DFT results

Task: estimate the ωB97X-D3(BJ) result for a ligand-exchange intermediate for SnCl2(g) + BBr3(g) → SnBrCl(g) + BBr2Cl(g) (singlet, with both the reactant and the product bonds).
Answer: d(B–Cl) for the bond formed by the reaction 1.90 Å and MBO(B–Cl) for the bond formed during the reaction 0.93

Task: estimate the DFT (PBEsol) result for the band of the antisymmetric Si-H stretch of SiH2 bonded to Cl and Ge (one mode per cell) at the reacting site after the step SiH2Cl2(g) → SiH2Cl* + Cl* (at two bonded surface atoms (bare Ge and bare Ge)) on H/Si(110) (H-capped everywhere but the reacting site) (slab model with a cell area of 1.3 nm²) (remark: not checked against measurements; the product may have lower forms).
Answer: IR band intensity per simulation cell (electric field along the surface normal) 0.2 km/mol